First-principles data

## GaN, Fe_Ga–S_N center, charge 0, spin 2, about Cs symmetry, nucleus: Ga with 4 N at 1.95 to 1.96 Å, 4.76 Å from the atom with the most spin
hybrid DFT (HSE06) results
remark: the isotropic part lacks core polarization
⁶⁹Ga isotropic hyperfine coupling: 9.39 MHz
anisotropic part (A∥ − a_iso)/2 of the ⁶⁹Ga hyperfine interaction: 0.81 MHz